First-principles data

Formula  Space group  Functional  Remark  Highest zone-center phonon [cm-1]
NiIn2 intermetallic  No. 140  DFT (PBEsol)  without LO-TO splitting  209
Cu2Ni3Sn2  C2/m  MACE-MPA-0 (machine-learned potential)  without LO-TO splitting  232
ZrPtS2Se2  No. 6  PBE+D3(BJ)  without LO-TO splitting  337
cobalt copper silicide CoCuSi2  No. 31  PET-OMat-S (machine-learned potential)  doubtful: it relaxed to a cell whose proportions differ from the given one's by over 8%; without LO-TO splitting  397
vanadium niobium oxide VNbO4  No. 51  CHGNet 0.3.0 (machine-learned potential)  doubtful: it relaxed to a cell whose proportions differ from the given one's by over 8%; without LO-TO splitting  775
CoCu2 intermetallic  No. 164  PET-OMat-S (machine-learned potential)  without LO-TO splitting  244
Ni2AuInBi intermetallic  No. 156  SevenNet-0 (machine-learned potential)  without LO-TO splitting  169
InBP2  P3m1  MACE-MPA-0 (machine-learned potential)  without LO-TO splitting  585
ordered BiSbSe1.5Te1.5  No. 8  PET-OMat-S (machine-learned potential)  without LO-TO splitting  173
HfTiN2  Pmmn  r2SCAN+D3(BJ)-ATM  without LO-TO splitting  688
AuCuSn8 intermetallic  No. 21  DFT (PBE)  without LO-TO splitting  145
zirconium rhodium bismuth antimonide Zr2Rh2BiSb  No. 160  DFT (PBE)  without LO-TO splitting  209